Formula, Space group, Functional, V/N [Å³ per atom]
F4La2SrTe2, I4/mmm, BLYP, 22.7